Simulation summary

crystal & symmetry & case & theory & me* [m0] \\
\hline
MgAlGaSe₄ (magnesium aluminum gallium selenide) & P2, monoclinic & 2/2 SL & GGA-PBEsol & 0.18 \\
RbHTe & P2₁/m, monoclinic & - & r²SCAN+D3(BJ)-ATM & 0.68 \\
HfGeO4 & I41/a & - & TASK & 0.79 \\
PNBr₂ & Cmc2₁, orthorhombic & - & GLLB-SC & 1.71 \\